First-principles data

crystal & space group & case & functional & volume [Å³/atom] \\
\hline
LiNbO3-type zinc metagermanate & R3c, rhombohedral & under 3 GPa pressure & r2SCAN meta-GGA & 9.4 \\
tetragonal AlNaTe$_{2}$ & I-42d, tetragonal & - & DFT-LDA & 31.5 \\
cubic CrMo$_{3}$ & Fm-3m, cubic & under 5 GPa pressure & revTPSS & 14.2 \\
SrCaSn4 & P2/m & - & DFT (PBEsol) & 30.7 \\
trigonal As$_{2}$Bi$_{2}$Hf$_{3}$Sc & P3m1, trigonal & - & PET-OMAD-S (machine-learned potential) & 22.0 \\
orthorhombic CdHg$_{3}$S$_{3}$Se & Amm2, orthorhombic & - & DFT (PBEsol) & 26.2 \\
Ba2Li6In & P-3m1 & - & PET-OMat-S (machine-learned potential) & 28.8 \\
tetragonal AgAu$_{8}$ & I4/mmm, tetragonal & uniaxial [110] strain of -0.5% & r2SCAN meta-GGA & 17.6 \\
orthorhombic AlAs$_{4}$In$_{5}$Sb$_{2}$ & Pmm2, orthorhombic & - & DFT (PBEsol) & 29.1 \\
tetragonal Co$_{4}$Ga$_{3}$Sn & P4/mmm, tetragonal & - & r2SCAN meta-GGA & 12.4 \\
tetragonal PtRh$_{4}$ & I4/m, tetragonal & - & vdW-DF3-opt2 & 14.1 \\
trigonal C$_{6}$CrGe$_{3}$Ta$_{2}$ & P3m1, trigonal & - & DFT (PBEsol) & 12.4 \\